compound & space group & system & method & remark & result \\
\hline
interstitial O2 molecule in a-InGaZnO of composition In:Ga:Zn = 2:1:2 & - & at a site next to a void, relaxing in charge state 0 to triplet O2 with one O–Zn bond of 2.36 Å and the other O not bonded to any metal, Fermi level at the CBM, relative to O2 gas & r2SCAN & a learned potential made the glass; not checked against measurements, and a related check on crystals missed; without dispersion; one site in one model; in a larger cell the conduction band may take its electrons & E_form, charge state -1 0.71 eV \\
the gas-phase dissociative ionization e⁻ + BH(NMe2) → B(NMe2)⁺ + H + 2 e⁻ & - & - & r²SCAN-D4//ωB97X-D3(BJ) & not checked against measurements & thermochemical reaction threshold ΔE(0 K) 11.29 eV \\
gaseous NHCl2 & - & - & PBE0-D3(BJ) & - & electric dipole moment 1.36 D; highest occupied molecular orbital (HOMO) energy -7.84 eV; theoretical HOMO-LUMO energy gap 5.78 eV; E_ZPE 45.0 kJ/mol; S° at T = 298 K 275 J/(mol K); harmonic wavenumber of the strongest infrared band 717 1/cm \\
gaseous Ru(cod)(CO)3 & - & cod: 1,5-cyclooctadiene & PBE0-D3(BJ) & - & smallest Ru-C interatomic distance, central atom to ligand 1.875 angstrom; maximum Ru-C distance between the central atom and its ligands 2.321 angstrom; IAO charge on the central Ru 0.61 e; Bader charge of the central Ru atom 0.71 e \\
decomposition step of surface-bound cyclic CH2CH2CH2CH2CHCH to cyclic CH2CH2CH2CHCHCH plus adsorbed H on Ru(0001) & - & - & optB88-vdW//rev-vdW-DF2 & not checked against measurements & ΔE of reaction with adsorbates at infinite separation -0.60 eV \\
hexagonal La2O3 & P-3m1 & aluminum dopant on a lanthanum site (Al_La), charge +1, spin 1/2, about Cs symmetry, nucleus: O with 1 Al at 1.80 Å and 3 La at 2.53 to 2.72 Å, 3.01 Å from the atom with the most spin, mean of 2 alike & PBEsol on HSE06 geometries & - & Fermi contact hyperfine coupling a_iso of ¹⁷O -3.23 MHz; uniaxial hyperfine constant b of the oxygen-17 nucleus (A∥ = a + 2b) -10.1 MHz; ¹⁷O quadrupolar coupling constant CQ -1.23 MHz; ∫(ρ↑ − ρ↓) dV over the atom's Voronoi cell 0.066 electrons \\
aqueous [VOCl2(H2O)3]⁺ & - & distorted octahedral, singlet & ωB97M-V/SMD//B3LYP-D4 with no outer waters & - & partial charge on V from IAO population analysis 1.31 e; IAO charge per coordinated Cl (avg.) -0.32 e; mean IAO partial charge on the H₂O ligands 0.20 e; oxo oxygen partial charge from intrinsic atomic orbital analysis -0.27 e; IAO charge on the most positive H 0.457 e \\
hydroxyl-terminated α-Al2O3(0001) at a bridging OH coverage of 15.3 nm⁻² & - & surface O atom (bonded to 2 Al, and to Zr of the adsorbate; accepting an H bond from O; level with the adsorbate-free surface's top heavy atom) beside the adsorbed product of the step O-H* + Zr(NMe2)4 → O-Zr(NMe2)3* + HNMe2, coverage 0.73 × 10¹⁴ cm⁻² & PBEsol ΔSCF on r²SCAN+rVV10 geometries & its lab check passed, but had no case like this; the product may have lower forms & O 1s BE (vs. E_vac of the adsorbate-free surface, one-point calibration to experiment) 533.64 eV; O 1s binding energy shift relative to the substrate peak -0.70 eV \\
vacant O site near the boundary between Al2O3 and GaN(0001) & - & 1.1 Å deep in a-Al2O3 on N-face GaN (000-1), interface 2, 3 Al neighbours & HSE06 & one site in one model; the defect moves or rebonds away from this site; not converged with the cell's size; this method missed its lab check & U_eff = E(q+1) + E(q−1) − 2E(q) at q = -1 0.33 eV \\
interstitial B in a stack of amorphous HfO2 between Ru(0001) electrodes & - & 1.5 Å from the electrode's outer plane at interface 1, 10.5×10¹³ per cm² & HSE06 & one site in one model; run without spin; not checked against measurements & formation energy at the electrode's Fermi level (against α-rhombohedral B) -1.35 eV \\
HfO2/SiO2/Si0.75Ge0.25(001) (channel strained to Si) & - & Si atom (bonded to 3 Si at 2.36 to 2.38 Å and 1 Ge at 2.43 Å; 5.6 Å from the defect's centre; 1.8 Å into the Si0.75Ge0.25 from the Si0.75Ge0.25/SiO2 interface at the channel's upper face) at interstitial H (charge -1; 1.4 Å into the amorphous SiO2 from the Si0.75Ge0.25/SiO2 interface at the channel's upper face) in a stack & r²SCAN ΔSCF on HSE06 geometries & atoms' shifts narrowly missed their lab check; one small model of the interface; the alloy is an ordered stand-in; the frozen core made Si's shifts 12% too large in test molecules & Si 2p binding energy minus its average over interior sites of the Si0.75Ge0.25 without the defect -0.35 eV \\
ZnEt2 adsorbed on β-Si3N4(0001) with 6.0 NH2 and 6.0 NH per nm² & - & molecular adsorption, coverage 0.67 nm⁻² & HSE06-D3//r²SCAN+rVV10 & not checked against measurements & adsorption energy E_ads (negative = exothermic) -0.77 eV \\
O(2×1)/Mo(110) with threefold-hollow adsorption at θ_O = 0.5 & - & Cl atom (bonded to 3 Mo of the surface; one of 2 alike) of reacted Si2Cl6 (split into Cl4Si2 (on O) and 2 × Cl (on Mo)), coverage 0.89 × 10¹⁴ cm⁻² & r²SCAN ΔSCF on r²SCAN+rVV10 geometries & not checked against measurements; other products may be lower & Cl 2p3/2 BE shift (after adding the work function of the surface without adsorbates, reference: Cl attached to Si in Si2Cl6 vapor) -2.52 eV; initial-state contribution to the chlorine 2p3/2 chemical shift from chlorine bonded to silicon in Si2Cl6 vapour, corrected by adding the adsorbate-free substrate's work function 0.40 eV; core-hole screening part of the Cl 2p3/2 CLS relative to Cl bonded to Si in an isolated Si2Cl6 molecule, with the pre-adsorption surface work function added to the binding energy -2.92 eV \\
melt-quenched amorphous InGaZnO4 (quench rate 270 K/ps) & - & Ga atom (bonded to 5 O; to 4 O without the defect; 3.85 Å from the defect) at an O vacancy (charge +2; the missing O was bonded to 2 In and 2 Zn; nearest metals Zn at 1.6 Å, Zn at 1.9 Å, In at 2.5 Å, In at 2.6 Å and Ga at 3.0 Å) & LAK on r²SCAN geometries & such values missed their lab check; a learned potential made the glass; includes a lasting rearrangement of the glass & C_Q(⁷¹Ga) -26.2 MHz \\
gaseous Hf(NMe2)2 & - & name: bis(dimethylamido)hafnium & ωB97M-V without VV10//ωB97X-D3(BJ) & not checked against measurements & static electronic polarizability (αxx + αyy + αzz)/3 22.2 Å^3 \\
isolated Cu adatom on Cu(111) with 0.25 ML of Sb substituted into the surface layer & - & - & PBEsol & not checked against measurements; the added element's arrangement is assumed & Ea for hopping along the fast-diffusion direction 0.307 eV; activation barrier for atomic exchange between the adatom and the surface layer 0.782 eV \\
[Cu(C2H4NO2)(OH)]- (solvent: water) & - & linear, singlet, ligand bound by 1 amine N; ligand, in any protonation state: glycinate & ωB97M-V/SMD//B3LYP-D4 with no outer waters & - & HOMO level -8.300 eV; lowest virtual orbital energy εL (possibly a diffuse state) 0.893 eV; implicit solvation energy -335.1 kJ/mol; dipole moment relative to the centre of mass 14.00 D \\
the gas-phase dissociative ionization e⁻ + RhCp(CNMe) → Rh(CNMe) + Cp⁺ + 2 e⁻ & - & CNMe: methyl isocyanide & PBE0-D3(BJ)//ωB97X-D3(BJ) & not checked against measurements; a ground state's spin is unsure & thermochemical reaction threshold ΔE(0 K) 11.17 eV \\
bare GaN(10-10) & - & C atom (bonded to 3 H and C) of intact adsorbed acetic acid, coverage 1.01 per nm² & HSE06 ΔSCF on r²SCAN+rVV10 geometries & not checked against measurements; at best metastable, as a reacted form is lower & C 1s core-level shift (CLS) from the line of C with bonds to 3 H and to C in gas-phase AcOH -2.71 eV \\
h-BN-like GaN with 50% Lu substitution on the cation sublattice, layers constrained to be planar & - & zero stress, one Ga24Lu24N48 special quasirandom structure (SQS) & PBEsol & not checked against measurements & a lattice parameter 3.614 angstrom; unit-cell parameter c 4.673 angstrom \\
aqueous cleavage of the Si-H bond of SiH(SiH3)2-H (a cluster model of silicon) by HF with acetic acid & - & reactants plus 3 explicit H2O, preformed etchant complex conc. 1 M, associative mechanism & r²SCAN-D4/SMD//B3LYP-D4 & this method missed its lab check & ΔG‡ at 25 °C (maximum rise in G from the reactants or any prior minimum) 79.6 kJ/mol; log10(k_Eyring/s⁻¹) per bond at 25 °C with 1 mol/L pre-associated etchant -1.2 \\
SiO2(101) (α-cristobalite, 4.9 single silanols/nm²) & - & band of the antisymmetric Hf-Cl stretch of Cl bonded to Hf (mixed with the torsion of OH bonded to Si; one mode per cell) at the reacting site before the step O-HfCl3* + N2H4 → O-HfCl2(NHNH2)* + HCl (earlier: HfCl4 binds at O-H and loses Cl as HCl), computational cell 1.6 nm² in area & rev-vdW-DF2 & such values missed their lab check in r2SCAN+rVV10; less sure, as it couples to atoms that were held & harmonic vibrational wavenumber ν̃ 348 1/cm \\
an O vacancy with added H near the interface of amorphous HfO2 on amorphous In3GaZn2O8 & - & 0.5 Å into the amorphous In3GaZn2O8 from interface 2 & r2SCAN & one site in one model; one charge is only metastable; the glass itself may hold the carrier; the passivant doesn't stay bonded at the defect; includes a wider rearrangement of the stack; the same calculation in HSE06 missed its lab check & (+3/+1) charge transition level above the VBM of amorphous In3GaZn2O8 1.85 eV \\
gas-phase dissociation MoCp(OMe)2⁺ → MoCp(OMe) + OCH3⁺ (rearranged) & - & - & ωB97M-V//ωB97X-D3(BJ) & not checked against measurements & E_diss at 0 K 4.68 eV \\
electron ionization of gaseous SiH(NH2)3 with neutral loss of SiH(NH2)2 to leave NH2⁺ and 2 free electrons & - & - & r²SCAN-D4//ωB97X-D3(BJ) & not checked against measurements & thermochemical reaction threshold ΔE(0 K) 15.51 eV \\
polar Pca2₁ ZrO2 containing Ba on 3.12% of cation sites together with compensating O-site vacancies on 1.56% of O sites & - & (111) film, in-plane biaxial strain +2%, a single quasi-random Zr31BaO63 configuration & r²SCAN+rVV10 & - & mass per unit volume 5.893 g/cc; effective polar phonon frequency 279 1/cm \\
amorphous InGaZnO_x (In/Ga/Zn molar ratio 5/1/6) & - & Zn atom (bonded to 4 O; 3.70 Å from the defect) at an O vacancy holding one H (charge -1; as H on metal; the missing O was bonded to 1 In and 3 Zn; nearest metals Zn at 1.6 Å, Zn at 1.8 Å, In at 2.0 Å, Zn at 2.2 Å and Zn at 3.1 Å) & LAK on r²SCAN geometries & such values missed their lab check; a learned potential made the glass; it may ionize in a larger cell; metals trap two of the electrons, and in HSE06 such forms are almost never as stable as charge +1; the sign means little, as η is near 1 & nuclear quadrupole coupling constant C_Q of ⁶⁷Zn -18.7 MHz \\
(41-54) twin in WC-type TaN & - & - & r2SCAN & not checked against measurements; a lower structure may exist & ideal fracture energy referenced to plain, relaxed crystal surfaces 3.35 J m⁻² \\
amorphous In-Ga oxide (In:Ga = 3:1) & - & O atom (neighbours Ga at 1.83 Å (which has 4 O), In at 2.12 Å (5 O), In at 2.14 Å (6 O); 3.62 Å from the defect) at an O vacancy (charge 0; the missing O was bonded to 2 In and 1 Ga; nearest metals Ga at 1.6 Å, In at 2.0 Å, In at 2.6 Å, In at 2.9 Å and In at 3.7 Å) & LAK with a full core hole on r²SCAN geometries & such values missed their lab check; a learned potential made the glass & O K-edge XANES onset shift (same atom, with defect minus without) -0.24 eV; E_centroid(with defect) − E_centroid(without defect) for the same atom's O K-edge absorption 0.36 eV \\
tetragonal (P42/nmc) Hf0.5Zr0.5O2 doped with 6.25 at.% Ti (cation basis) & - & in-plane lattice fixed to the polar phase's (111) plane at +3% biaxial strain, most stable orientation of this phase, one Hf15Zr15Ti2O64 special quasirandom structure & HSE06 on r²SCAN+rVV10 geometries & not checked against measurements; the tetragonal cell is distorted, and is tetragonal only on average & theoretical electronic band gap (counting any defect levels) 4.99 eV \\
amorphous InGaZnO_x (In/Ga/Zn molar ratio 1/1/4) & - & O atom (bonded to 2 In, 1 Ga and 1 Zn; 2.91 Å from the defect) at interstitial H (charge -1; as H on metal; nearest metals In at 1.8 Å, Ga at 2.4 Å, Zn at 2.6 Å, Zn at 2.7 Å and Ga at 3.3 Å) & r2SCAN & such values missed their lab check; a learned potential made the glass; usually not the lowest form at this charge & ¹⁷O NMR quadrupolar coupling parameter C_Q -2.88 MHz; quadrupolar asymmetry parameter ηQ 0.57 \\
a Si dangling bond (backed by two O and one Si) near the interface of SiO2 on Si0.75Ge0.25(110) strained to Si & - & 1.4 Å into the amorphous SiO2 from interface 1, total charge 0, reaction: Si-H + H2O → Si-OH + H2 & HISS & one path at one site in one model; the products have a lower arrangement; not checked against measurements & E_final − [E(isolated neutral passivated site) + E(H2O, gas)] -0.38 eV \\